1. Cs2Sr2STe2 [C2/m]: r2SCAN computed band-gap energy 2.91 eV
2. Ti5Se4 [I4/m], at 7.5 gigapascals: LDA+SOC computed band-gap energy 0.00 eV
3. Ba2TiPbO6 [P4/mmm]: PBEsol computed band-gap energy 0.23 eV
4. Sn4Co2PdNi [Amm2]: PBEsol computed band-gap energy 0.00 eV
5. In5Ga3Se7S [P3m1], at 1 gigapascals: r²SCAN+D3(BJ) computed band-gap energy 0.89 eV
6. In4Si3GeO14 [R-3m]: HSE06 computed band-gap energy 3.59 eV
7. YLuN2 [P-3m1], +1.2% isotropic strain within the (0001) plane: SCAN0 computed band-gap energy 1.91 eV
8. AuGe4 [Ccce], +1.2% isotropic strain within the (010) plane: HSE06 computed band-gap energy 0.00 eV
9. SnPtS4 [P3m1], -2% biaxial strain in the (0001) plane: LDA computed band-gap energy 0.74 eV
10. Ca2Au2Cu3 [C2/m], [001] axis strained by +2.4%, remaining dimensions unchanged: BEEF-vdW computed band-gap energy 0.00 eV
11. CaLa2O4 [Fd-3m]: MN15 computed band-gap energy 6.64 eV
12. C15H26O3S [P1], at 1 gigapascals: HSE06+D3(BJ) (remark: doubtful: the cell may not be fully relaxed) computed band-gap energy 5.74 eV